At the r²SCAN ΔSCF on HSE06+D3(BJ) geometries level, an O atom (bonded to 4 Hf at 2.11 to 2.27 Å; 2.6 Å from the defect's centre; 5.0 Å into the amorphous HfO2 from the interface) at an O vacancy (charge 0; 6.4 Å into the amorphous HfO2 from the interface) in a stack of a-HfO₂ on monolayer WSe₂ (remark: atoms' shifts narrowly missed their lab check; one small model of the interface) shows a core-level O 1s binding-energy shift (relative to the mean line inside the amorphous HfO2 without the defect) of 0.24 eV.
At the DD-PBE0 on HSE06 geometries level, a substitutional La impurity at the Hf site next to a substitutional Zr impurity at the Hf site in monoclinic hafnium oxide (P2₁/c, #14) (charge +1, spin 1, about C1 symmetry, nucleus: La with 7 O at 2.31 to 2.42 Å, part of the defect, 2.34 Å from the atom with the most spin) shows a net spin on the atom (in its Voronoi cell) of 0.039 electrons.
At the DFT (r2SCAN) level, cubic niobium (Im-3m, #229) (in tension along [111], other stresses relaxed) shows a strain energy (at 25% tensile strain) of 252.4 meV/atom and a strain energy (at 27.5% tensile strain) of 310.5 meV/atom.
According to transition-state theory on r²SCAN+rVV10, the reaction Ta-N + NH3 → Ta-NH2 + H-N of one molecule with one Ta-N bond in amorphous Ta3N5 (at one 1.97 Å bond picked for a low transition state, with the attacked Ta bonded to 5 N, and the leaving N to 3 Ta at angles of 100° and 135° to the bond) (remark: not checked against measurements; a learned potential made the glass; other bonds change too; may be several orders of magnitude too high; the search is unsure in glasses with a metal; the attacked bond doesn't fully break; no tunnelling or back reaction) has a log10 of the rate per bond in s⁻¹ (in equilibrium with the gas at 1 bar, 25 °C) of -1.2.
According to optB88-vdW//rev-vdW-DF2, Co(CH3NC(CH3)NCH2)(Me-amd) adsorbed on Co/Si-terminated CoSi2(110) (Me-amd: N,N'-dimethylacetamidinate) (remark: the same calculation in rev-vdW-DF2 missed its lab check) has a formation energy (against Co(s), CH4(g), NH3(g) and H2(g)) of 6.84 eV.
According to G0W0@ωB97X-D3(BJ)//ωB97X-D3(BJ), gaseous Mn(MeCp)(CO) (name: carbonyl(methylcyclopentadienyl)manganese) (remark: not checked against measurements) has a binding energy of occupied level 13 (counted from the highest, with levels of like energy grouped) of 13.6 eV, a binding energy of occupied level 14 (counted from the highest, with levels of like energy grouped) of 13.7 eV, a binding energy of occupied level 15 (counted from the highest, with levels of like energy grouped) of 14.5 eV, a binding energy of occupied level 16 (counted from the highest, with levels of like energy grouped) of 14.5 eV, a binding energy of occupied level 17 (counted from the highest, with levels of like energy grouped) of 14.5 eV and a binding energy of occupied level 18 (counted from the highest, with levels of like energy grouped) of 14.6 eV.
At the RPBE on r²SCAN geometries level, a substitutional vanadium impurity at the Ti site in hexagonal pentatitanium trisilicide (P6₃/mcm, #193) (the lowest of the inequivalent sites) (remark: not checked against measurements) shows a solution energy (against bulk V and bulk Ti) of 0.07 eV.
At the LAK on r²SCAN geometries level, a Ga atom (neighbours O at 1.85, 1.87 and 1.90 Å; nearest metal Ga at 3.23 Å; 2.91 Å from the defect) with the most spin in its sphere at an O vacancy holding one H (charge 0; as H on metal; the missing O was bonded to 2 In, 1 Ga and 1 Zn; nearest metals In at 1.9 Å, In at 2.5 Å, Zn at 2.6 Å, Ga at 2.9 Å and Zn at 3.4 Å) in InGaZnO₄ (amorphous, low density, 4.75 g/cm³) (remark: a learned potential made the glass; it may ionize in a larger cell; this form is never the stable one in HSE06) shows a net s spin on the atom (in its PAW sphere) of 0.129 electrons, a net p spin on the atom (in its PAW sphere) of 0.075 electrons and a net d spin on the atom (in its PAW sphere) of 0.003 electrons.
According to r²SCAN+rVV10, the reaction Ni(CO)4 → Ni(CO)3* + CO* (dissociative adsorption) on adsorbate-free Al(111) (1.10 nm² cell) (remark: this method missed its lab check on barriers; the saddle may be that of another motion) has an activation barrier (from an intermediate) of 0.17 eV, a transition-state energy (relative to the separated reactants) of -0.34 eV, a reverse barrier of 0.49 eV and an overall barrier (largest rise from any state to a later one) of 0.17 eV.
At the DFT (r2SCAN) level, hexagonal vanadium aluminum carbide (P6₃/mmc, #194) (MAX-phase structure, in shear on (10-10) along [-12-10], other stresses relaxed) shows a true shear stress (at 1.4% shear strain) of 1.85 GPa, a true shear stress (at 3.5% shear strain) of 4.52 GPa, a true shear stress (at 7% shear strain) of 8.86 GPa, a true shear stress (at 10.5% shear strain) of 13.3 GPa, a true shear stress (at 14% shear strain) of 17.5 GPa and a true shear stress (at 17.5% shear strain) of 21.0 GPa.
At the hybrid DFT (HSE06) level, a substitutional Zr impurity at the Si site next to Cu in an interstitial position in low quartz (silica) (charge 0, spin 1/2, about C1 symmetry, nucleus: O with 2 Si at 1.63 to 1.64 Å and 1 Cu at 2.19 Å, 2.19 Å from the atom with the most spin) (remark: this charge is never the stable one) shows an isotropic ¹⁷O hyperfine coupling a of -24.9 MHz, an axial ¹⁷O hyperfine coupling b (A∥ = a + 2b) of -1.96 MHz, a quadrupole coupling eQVzz/h of ¹⁷O of -5.14 MHz, a field-gradient asymmetry η of 0.60, a net spin on the atom (in its Voronoi cell) of 0.018 electrons and a net s spin on the atom (in its PAW sphere) of 0.003 electrons.
At the hybrid DFT (HSE06) level, Mg-doped tetragonal (P42/nmc) Hf₀.₇₅Zr₀.₂₅O₂ with Mg on 3.12% of cation sites and compensating vacancies on 1.56% of O sites (stress-free, one quasi-random Hf23Zr8MgO63 cell) (remark: the same calculation in r2SCAN+rVV10 missed its lab check; functionals disagree widely) shows a mean static permittivity (at fixed strain) of 78.9, a lowest principal static permittivity (at fixed strain) of 19.1, a middle principal static permittivity (at fixed strain) of 94.1 and a highest principal static permittivity (at fixed strain) of 123.7.
According to DFT (r2SCAN), an O atom (bonded to 3 In and 1 Ga; 3.13 Å from the defect) at an O vacancy holding two H (charge +2; as one H on metal and a hydroxyl; the missing O was bonded to 1 In and 2 Ga; nearest metals Ga at 1.8 Å, Ga at 1.9 Å, In at 2.3 Å, Ga at 3.1 Å and Ga at 3.3 Å) in In-Ga-O in the amorphous phase (In:Ga at. ratio 1:5) (remark: such values missed their lab check; a learned potential made the glass) has a quadrupole coupling C_Q of ¹⁷O of 2.47 MHz and a field-gradient asymmetry η of 0.71.
At the rev-vdW-DF2 on r²SCAN+rVV10 geometries level, the reaction Hf-O + H2S → Hf-SH + H-O of one molecule with one Hf-O bond in glassy HfSiO₄ (at one 2.02 Å bond picked as typical, with the attacked Hf bonded to 6 O, and the leaving O to 3 Hf at angles of 113° and 147° to the bond) (remark: barely checked against measurements; a learned potential made the glass; other bonds change too; probably about 0.2 eV too low, to judge by coupled cluster on molecules; the search is unsure in glasses with a metal; includes the molecule's move from another atom, where it may react more easily; the attacked bond doesn't fully break) shows an activation barrier (from the molecule's lowest state beside the bond) of 0.96 eV.
At the binary-encounter-Bethe (BEB) theory on G0W0 levels//ωB97X-D3(BJ) level, gaseous Hf(NMe2)(OH)3 (name: (dimethylamido)trihydroxohafnium) (remark: not checked against measurements) shows a total electron-impact ionization cross section at 10 eV of 0.314 Å², a total electron-impact ionization cross section at 12 eV of 0.863 Å², a total electron-impact ionization cross section at 15 eV of 2.94 Å², a total electron-impact ionization cross section at 20 eV of 7.11 Å², a total electron-impact ionization cross section at 30 eV of 13.0 Å² and a total electron-impact ionization cross section at 50 eV of 18.2 Å².
At the HSE06+D3(BJ) level, interstitial hydrogen close to the interface of a-SiO₂ on 1L MoS₂ (0.4 Å into the monolayer MoS2 from interface 2, bonded to 1 O at charge +1, bonded to 1 S at charge -1) (remark: one site in one model; this method missed its lab check; includes rebonding) shows a mass-weighted displacement ΔQ between the charge states (+1/-1) of 5.5 amu^½ Å.
At the HSE06 on r²SCAN geometries level, an O atom (bonded to 1 In, 1 Ga and 1 Zn; 3.86 Å from the defect) at interstitial H (charge -1; as H on metal; nearest metals Ga at 1.6 Å, Ga at 2.7 Å, Zn at 2.7 Å, Zn at 3.0 Å and Zn at 3.3 Å) in amorphous 1:2:1 indium-gallium-zinc oxide (remark: such values missed their lab check; a learned potential made the glass; usually not the lowest form at this charge) shows a quadrupole coupling C_Q of ¹⁷O of 5.18 MHz.
According to ωB97M-V//ωB97X-D3(BJ), gaseous ScCp(SiH3) (name: (cyclopentadienyl)(silyl)scandium) (remark: not checked against measurements) has an adiabatic ionization energy of 6.09 eV.
At the DFT (PBEsol) level, Ruddlesden-Popper Sr₅Ti₄O₁₃ with Ti-site Zr substitution (x = 1/2 per formula unit) (stress-free, space group P1, the ideal Ruddlesden-Popper cell's axes a ≤ b) (remark: the same calculation in PBEsol on the r2SCAN+rVV10 structure missed its lab check) shows an optical permittivity along a of 5.63, an optical permittivity along b of 5.63 and an optical permittivity along c of 5.49.
At the rev-vdW-DF2 level, the reaction MoHCp(CO)3* → MoHCp(CO)2* + CO* on Mo(110) precovered with 9.1 CO per nm² (1.75 nm² cell) (remark: this method missed its lab check on clean surfaces' barriers; the saddle has no imaginary mode on a rigid slab) shows an activation barrier from the adsorbed reactant of 0.11 eV and an energy of the transition state less that on the clean surface, both relative to the gas of 1.42 eV.
According to r²SCAN-D4/SMD//B3LYP-D4, Si-Si cleavage by HF₂⁻(aq) in silicon modeled as the Si(OH)₃-Si(OH)₃ cluster (3 further explicit waters, etchant at 1 mol/L, associative path) (remark: this method missed its lab check) has a Gibbs energy barrier at 25 °C (largest rise from the reactants or any minimum reached first) of 78.0 kJ/mol and a log10 of the Eyring rate per bond in s⁻¹ (25 °C, 1 mol/L of etchant) of -0.9.
According to hybrid DFT (HSE06), a substitutional Pd impurity at the Mo site in 3R-molybdenum disulfide (R3m, #160) has a highest stable charge of 0.00 e.
According to r²SCAN on HSE06 geometries, a substitutional N impurity at the O site next to a substitutional N impurity at the O site in cubic yttrium oxide (Ia-3, #206) (charge +3, spin 1/2, about C1 symmetry, nucleus: O with 4 Y at 2.15 to 2.39 Å, 4.01 Å from the atom with the most spin) has a quadrupole coupling eQVzz/h of ¹⁷O of -1.44 MHz and a net spin on the atom (in its Voronoi cell) of 0.013 electrons.
According to r²SCAN+rVV10//rev-vdW-DF2, C2H5 adsorbed on Rh(111) precovered with 6.0 Cl per nm² (1.01 nm² cell) (remark: the same calculation in rev-vdW-DF2 missed its lab check on clean surfaces; the slab's lower magnetic state isn't used) has a formation energy (against CH4(g) and H2(g)) of 1.16 eV and a change in adsorption energy from the clean surface (positive if weaker) of 0.21 eV.
According to hybrid DFT (HSE06), a substitutional Si impurity at the Zr site next to a substitutional Ti impurity at the Zr site in monoclinic zirconia (charge +1, spin 1/2, about C1 symmetry, nucleus: O with 1 Si at 1.67 Å and 2 Zr at 2.46 to 2.64 Å, 2.14 Å from the atom with the most spin) (remark: a lower, rearranged state exists) has a net p spin on the atom (in its PAW sphere) of 0.349 electrons.
At the DFT (PBEsol) level, N at the Σ7 (321) symmetric tilt boundary with a [-111] tilt axis in bcc tungsten (1.06 solute atoms per nm²) (remark: the same calculation in r2SCAN missed its lab check) shows a segregation energy from its most stable site in bulk W (negative if bound) (most stable site) of -2.25 eV.
At the binary-encounter-Bethe (BEB) theory on G0W0 levels//ωB97X-D3(BJ) level, gaseous Ga(NCO)3 (name: tris(isocyanato)gallium) (remark: not checked against measurements) shows an electron-impact ionization rate coefficient (Maxwellian electrons, kT = 2 eV) of 1.6e-16 m³/s, an electron-impact ionization rate coefficient (Maxwellian electrons, kT = 3 eV) of 1.7e-15 m³/s, an electron-impact ionization rate coefficient (Maxwellian electrons, kT = 5 eV) of 1.4e-14 m³/s and an electron-impact ionization rate coefficient (Maxwellian electrons, kT = 10 eV) of 8.5e-14 m³/s.
At the r²SCAN on r²SCAN+rVV10 geometries level, reacted hexafluoroacetylacetone (enol) (split into C5H2F5O2 (on Al and N) and F (on Al)) on pristine AlN (10-10) facet (coverage 1.08 per nm²) (remark: other products may be lower) shows a shift of the vacuum level by the adsorbate (relative to the adsorbate-free surface) of 0.35 eV.
At the DFT (r2SCAN) level, an O atom (bonded to 2 In and 2 Zn; 2.90 Å from the defect) at an O vacancy holding two H (charge +2; as one H on metal and a hydroxyl; the missing O was bonded to 1 In and 3 Zn; nearest metals Zn at 1.9 Å, Zn at 2.0 Å, In at 2.2 Å, Zn at 2.2 Å and Zn at 2.8 Å) in In-Zn-O in the amorphous phase (In:Zn at. ratio 1:2) (remark: not checked against measurements; a learned potential made the glass; without the cell's charged background, about 0.2 eV higher per unit of positive charge; with the core hole its sign may differ) shows an initial-state O 1s binding-energy shift (relative to its element's mean in the defect-free film) of 0.27 eV and an initial-state O 1s binding-energy shift (relative to the same atom without the defect) of 0.04 eV.
According to optB88-vdW on rev-vdW-DF2 geometries, an ordered monolayer of the thiol C10H5F17S (R-SH → RS* + H*, R = 1H,1H,2H,2H-perfluorodecyl, H* on a surface anion) on adsorbate-free MgO(100) (2.84 molecules per nm², 1 per cell) (remark: this kind of calculation missed its lab check; such changes were mostly too negative; protons moved, so the layer isn't quite the equation's product) has a change in work function on coating (the step in the vacuum level, with no band bending) of -0.18 eV.
At the LDA on r²SCAN+rVV10 geometries level, a shorted capacitor of polar (Pca21) Hf0.5Zr0.5O2 (001) between W(110) electrodes (8 cation planes thick, ordered alloy, bcc W strained to fit the film, abrupt single-domain model, polarization counted from cubic fluorite, with 1/2 O removed and 1/2 N added for each outermost cation at its top interface, polarized away from the top interface) (remark: not checked against measurements) shows an out-of-plane electric field in the film (negative if it opposes the polarization) of 2.3 MV/cm.
According to hybrid DFT (HSE06), Os on In's site in bixbyite In2O3 (Ia-3) (charge +2, spin 3/2, on the In site with 6 O at a mean 2.18 Å, about S6 symmetry, nucleus: O with 1 Os at 1.97 Å and 3 In at 2.24 to 2.33 Å, 1.97 Å from the atom with the most spin, mean of 6 alike) has a principal ¹⁷O hyperfine value (smallest in size) of 3.96 MHz, a principal ¹⁷O hyperfine value (middle in size) of -4.42 MHz, a principal ¹⁷O hyperfine value (largest in size) of -6.59 MHz and a core-polarization part of the isotropic ¹⁷O hyperfine coupling of 3.50 MHz.